Calculated properties

Compound  Space group  Method  Result
Mn11ScGe11O33(BO3)  P1  DFT-HSE06  calculated VBM–CBM gap 2.9 eV
BaTh2W6Si6C3  P4/mmm  DFT-r2SCAN  density 10.65 g/cm³; E_hull (compound itself excluded from the hull) 50 meV/atom; cohesive energy per atom 6.60 eV atom⁻¹; N(E_F) 0.36 per eV per atom